DFT results

Crystal  Method  Remark  Result
Pnma TiSi(001) on P4/mmm MnPt(110)  r²SCAN+rVV10  -  work of separation (WoS) 3.12 J m⁻²; closest atomic contact across the interface 2.31 angstrom; contact potential -0.560 eV
N-terminated Ta2N(11−21) covered by Nb(110)  r²SCAN+rVV10  -  interfacial cleavage energy 3.89 J m⁻²; adhesion work (no more than twice the surface energy of the metal) 3.89 J m⁻²; Young's contact angle 55.2 degrees; interfacial spacing d 1.32 angstrom
tetragonal TiSb2(110)/monoclinic ZrO2(110) junction  r²SCAN+rVV10  this method failed a lab check: work of separation  work of separation (WoS) 0.963 J m⁻²
I41/amd WB(001) on I41/amd MoB(001)  r²SCAN+rVV10  -  work of separation (WoS) 6.12 J m⁻²; closest atomic contact across the interface 1.86 angstrom; contact potential -0.0180 eV
hexagonal Zr(0001)/tetragonal Nb5Ge3(101) junction, coincidence cell 3  r²SCAN+rVV10  -  work of separation (WoS) 3.66 J m⁻²; closest atomic contact across the interface 2.60 angstrom; contact potential 0.223 eV
cubic CaS(100)/cubic PbTiO3(100) junction  r²SCAN+rVV10  -  work of separation (WoS) 1.71 J m⁻²; closest atomic contact across the interface 2.44 angstrom; interface dipole 0.314 eV
cubic Ir(111)/tetragonal WSi2(001) junction  r²SCAN+rVV10  -  work of separation (WoS) 4.92 J m⁻²; closest atomic contact across the interface 2.32 angstrom; contact potential 1.01 eV
cubic LiCl(100)/cubic Li2S(111) junction  r²SCAN+rVV10  -  work of separation (WoS) 0.374 J m⁻²; closest atomic contact across the interface 2.44 angstrom; interface dipole 0.504 eV
trigonal CaMg2N2(0001)/rhombohedral CdCN2(01-12) junction, coincidence cell 2  r²SCAN+rVV10  -  work of separation (WoS) 0.866 J m⁻²; closest atomic contact across the interface 2.14 angstrom; interface dipole -1.06 eV
P42/mnm RuO2(110) on I41md NbP(101)  r²SCAN+rVV10  -  work of separation (WoS) 2.83 J m⁻²; closest atomic contact across the interface 1.67 angstrom; contact potential 0.982 eV
cubic GaP(110)/cubic BeS(110) junction  r²SCAN+rVV10  -  work of separation (WoS) 0.303 J m⁻²; closest atomic contact across the interface 2.19 angstrom; interface dipole 0.170 eV
corundum-type In2O3(0001) covered by Ru(0001)  r²SCAN+rVV10  this method failed a lab check: a work of adhesion's change between two substrates  interfacial cleavage energy 1.43 J m⁻²; adhesion work (no more than twice the surface energy of the metal) 1.43 J m⁻²; Young's contact angle 124 degrees